We ran HSE06 on r2SCAN geometries on an O atom (bonded to 1 In, 1 Ga and 1 Zn; 3.75 Å from the defect) at interstitial H (charge +1; as a hydroxyl; nearest metals Ga at 2.5 Å, Zn at 2.5 Å, Zn at 2.5 Å, Zn at 2.6 Å and Ga at 3.0 Å) in InGaZnO4 in the amorphous state (remark: such values missed their lab check; a learned potential made the glass) and found that its quadrupole coupling C_Q of ¹⁷O is -2.83 MHz.